Calculated properties

According to RPBE//rev-vdW-DF2, the cyclo[CH2CH2CH2CH2CH2CH2CH2CH] surface species on copper (111) (remark: the same calculation in rev-vdW-DF2 missed its lab check) has a formation energy ΔEf with respect to gaseous CH4 and H2 of 8.60 eV.